DFT results

TiNiSi4 [No. 166], (11-20) slab, film 3.7 angstroms in thickness; PBE; γ_surf: 1.40 J m⁻²